RbKCu2C4 in P-4m2 by PBEsol → electron band mass 0.40 m_0
Na2InH5 in P4/mmm by r2SCAN → electron band mass 0.39 m_0
cubic YOH in F$\bar{4}$3m by HSEsol → electron band mass 0.60 m_0
As2Sb2Se3Te3 in P2/m by HLE16 → electron band mass 0.16 m_0